{"compound": "CdSiO3", "space_group": "P21/c", "system": "+1% uniaxial strain along [010]", "method": "HSEsol", "effective mass of electrons [m_0]": 0.38}
{"compound": "SrB2PbO6", "space_group": "R-3, #148", "method": "r²SCAN", "effective mass of electrons [m_0]": 0.85}